First-principles data

When Ga3NPAs [Imm2] is calculated with r²SCAN, the volume is 18 Å³/atom.